Crystal	Symmetry	Case	Method	Remark	Result
tetragonal AgCsCl2	-	(100) surface, 9.9 Å film	WC	doubtful: it includes the strain energy of another functional's geometry	surface energy per unit area 0.18 J m⁻²
Fe7Mn	I4/mmm, #139	-	MEAM (force field)	without LO-TO splitting	top zone-centre optical mode 280 cm-1
Hg8STe7	Fmm2	Ag substituting for Hg (site 2 of 4), 1 in 16	HSE	-	computed E_LUMO − E_HOMO 0.000 eV
HoAsO4 (holmium orthoarsenate)	I41/amd, #141	-	GGA-PBEsol	-	E_f -2.33 eV per atom
fluorite-type cobalt disilicide	-	Pd_Si, 1 in 32	GGA-PBEsol	-	mean density of states in a window of roughly ±0.4 eV centred on E_F 0.400 states/eV per atom
Cu5Ag2Ni	Pmmm, #47	Pt_Cu (next to 2 Ag and 10 Cu), 1 in 20	PET-OMAD-S (machine-learned potential)	-	energy of substitution -0.70 eV
Y4SnC2Bi	P-6m2, #187	-	MACE-MPA-0 (machine-learned potential)	without LO-TO splitting	top zone-centre optical mode 335 cm-1
Sc2Pd2Sn	P4/mbm	-	GGA-PBEsol	-	minimum optical phonon frequency ω_min at the Γ point (imaginary modes negative) 74.41 cm-1